Calculated properties

| formula | symmetry | functional | result |
|---|---|---|---|
| La2PdPt3In2 | P3m1 | r2SCAN | colour CIELAB (L*) 72; colour CIELAB (a*) 6; colour CIELAB (b*) 0.00; colour CIELAB (C*) 6 |
| LaV(PO4)2 | C2 | r2SCAN+U | mean Bader basin volume (La) 18.9 Å³; mean Bader basin volume (V) 8.0 Å³; mean Bader basin volume (P) 2.8 Å³; mean Bader basin volume (O) 14.8 Å³ |